First-principles data

compound; space group; method; computed width of the largest electronic gap close to EF [eV]; computed energy gap between occupied and unoccupied states [eV]
zirconium tin selenide ZrSnSe4; Cmc2_1, no. 36; rVV10; 0.391; 0.391